1. (110)-oriented silicon in which every top surface atom carries one H atom, etch step (*Si)(*SiH)2SiF + HCl(g) → (*SiH)2SiClF + *SiH (HCl breaking the Si-Si back bond), 1.25 nm² surface cell: transition-state theory on HSE06-D3(BJ)//r²SCAN+rVV10 (remark: r2SCAN+rVV10 missed its lab check on barriers) common logarithm of the rate in s⁻¹ per empty site for crossing the barrier from the gas at 1 Torr and 25 °C -28.6, common logarithm of the rate in s⁻¹ per empty site for crossing the barrier from the gas at 1 Torr and 250 °C -15.1, common logarithm of the rate in s⁻¹ per empty site for crossing the barrier from the gas at 1 Torr and 600 °C -7.7, log10 of the rate constant in s⁻¹ for reaction from the adsorbed state at 25 °C -23.2, log10 of the rate constant in s⁻¹ for reaction from the adsorbed state at 250 °C -8.2
2. amorphous SiO2 with 4.1 Si-CH3 per nm², etch step (*O)3Si(CH3) + HF(g) → (*O)3SiF + CH4(g) (HF replacing CH3), initial first coordination shell of one Si: O at 1.62, 1.64, 1.67 Å and C at 1.85 Å, in-plane cell area 1.45 nm²: transition-state theory on HSE06-D3(BJ)//r²SCAN+rVV10 (remark: r2SCAN+rVV10 missed its lab check on barriers; may include the release of crowding strain; one patch of a glass that a learned potential made; one site of one small amorphous model) log10 of the pseudo-first-order rate constant in s⁻¹ per free site, from the gas at 1 Torr and 25 °C -22.6, log10 of the pseudo-first-order rate constant in s⁻¹ per free site, from the gas at 1 Torr and 250 °C -12.0, log10 of the pseudo-first-order rate constant in s⁻¹ per free site, from the gas at 1 Torr and 600 °C -6.3, log10 of the rate constant (s⁻¹) from the adsorbed state at 25 °C -19.2, log10 of the rate constant (s⁻¹) from the adsorbed state at 250 °C -6.0, log10 of the rate constant (s⁻¹) from the adsorbed state at 600 °C 0.9
3. Si0.5Ge0.5(100), with OH on each dimer's Si and H on its Ge, on alternate sides of the row, etch step (*Ge)(*GeH)(*Si)Si(OH) + HF(g) → (*Ge)(*GeH)(*Si)SiF + H2O(g) (HF replacing OH), at the Si that starts bonded to O at 1.66, Si at 2.36, Ge at 2.40 and Ge at 2.47 Å, whose 1.66 Å bond breaks, 1.22 nm² cell: transition-state theory on HSE06-D3(BJ)//r²SCAN+rVV10 (remark: r2SCAN+rVV10 missed its lab check on barriers; one random arrangement of the alloy) common logarithm of the rate in s⁻¹ per empty site for crossing the barrier from the gas at 1 Torr and 25 °C -7.5, common logarithm of the rate in s⁻¹ per empty site for crossing the barrier from the gas at 1 Torr and 250 °C -3.3, common logarithm of the rate in s⁻¹ per empty site for crossing the barrier from the gas at 1 Torr and 600 °C -1.1, log10 of the rate constant in s⁻¹ for reaction from the adsorbed state at 25 °C -7.4, log10 of the rate constant in s⁻¹ for reaction from the adsorbed state at 250 °C 1.0, log10 of the rate constant in s⁻¹ for reaction from the adsorbed state at 600 °C 5.5